{"compound": "GdZnIn", "space_group": "P63/mmc", "method": "r²SCAN", "Gd 5d projected DOS at the Fermi level (states/eV per Gd atom)": 0.75, "Gd 4f projected DOS at the Fermi level (states/eV per Gd atom)": 0.035, "Zn 3d projected DOS at the Fermi level (states/eV per Zn atom)": 0.011, "In 5s projected DOS at the Fermi level (states/eV per In atom)": 0.008, "In 5p projected DOS at the Fermi level (states/eV per In atom)": 0.34}
{"compound": "BMgRh3", "space_group": "Imm2", "method": "r²SCAN", "Rh 4d projected DOS at the Fermi level (states/eV per Rh atom)": 1.05, "B 2p projected DOS at the Fermi level (states/eV per B atom)": 0.23}
{"compound": "Ag5YZn2", "space_group": "Immm", "method": "r²SCAN", "Y 4d projected DOS at the Fermi level (states/eV per Y atom)": 1.01, "Ag 4d projected DOS at the Fermi level (states/eV per Ag atom)": 0.046, "Zn 3d projected DOS at the Fermi level (states/eV per Zn atom)": 0.006}
{"compound": "Mn3RhSc2Si4", "space_group": "P-4m2", "method": "r²SCAN", "Sc 3d projected DOS at the Fermi level (states/eV per Sc atom)": 0.43, "Mn 3d projected DOS at the Fermi level (states/eV per Mn atom)": 0.51, "Rh 4d projected DOS at the Fermi level (states/eV per Rh atom)": 0.35, "Si 3p projected DOS at the Fermi level (states/eV per Si atom)": 0.11}
{"compound": "NbSe2Te6W3", "space_group": "Pmm2", "method": "r2SCAN+rVV10", "Nb 4d projected DOS at the Fermi level (states/eV per Nb atom)": 0.73, "W 5d projected DOS at the Fermi level (states/eV per W atom)": 0.54, "Te 5s projected DOS at the Fermi level (states/eV per Te atom)": 0.009, "Te 5p projected DOS at the Fermi level (states/eV per Te atom)": 0.11, "Se 4p projected DOS at the Fermi level (states/eV per Se atom)": 0.17}
{"compound": "CaGa4Ni2Ru", "space_group": "R-3m", "method": "r²SCAN", "Ca 3d projected DOS at the Fermi level (states/eV per Ca atom)": 0.42, "Ni 3d projected DOS at the Fermi level (states/eV per Ni atom)": 0.49, "Ru 4d projected DOS at the Fermi level (states/eV per Ru atom)": 0.70, "Ga 4s projected DOS at the Fermi level (states/eV per Ga atom)": 0.041, "Ga 4p projected DOS at the Fermi level (states/eV per Ga atom)": 0.32}
{"compound": "Zr3Ru2IrGa3", "space_group": "P-62m", "method": "r²SCAN", "Zr 4d projected DOS at the Fermi level (states/eV per Zr atom)": 0.67, "Ru 4d projected DOS at the Fermi level (states/eV per Ru atom)": 0.63, "Ir 5d projected DOS at the Fermi level (states/eV per Ir atom)": 0.56, "Ga 4s projected DOS at the Fermi level (states/eV per Ga atom)": 0.027, "Ga 4p projected DOS at the Fermi level (states/eV per Ga atom)": 0.43}
{"compound": "Mg2NiRuSb2", "space_group": "Ibam", "method": "r²SCAN", "Ni 3d projected DOS at the Fermi level (states/eV per Ni atom)": 0.57, "Ru 4d projected DOS at the Fermi level (states/eV per Ru atom)": 0.89, "Sb 5s projected DOS at the Fermi level (states/eV per Sb atom)": 0.018, "Sb 5p projected DOS at the Fermi level (states/eV per Sb atom)": 0.44}